r²SCAN run on F2 Ga1 O8 P2 Sr2 in P2₁/c, #14 finished: shortest Ga–neighbor distance in the first coordination shell = 1.875 Å, longest Ga–X distance (X = first-shell neighbor) = 1.968 Å